{"compound": "HfVO4", "space_group": "I-4m2", "method": "LAK", "net magnetization [μ_B/atom]": 0.17}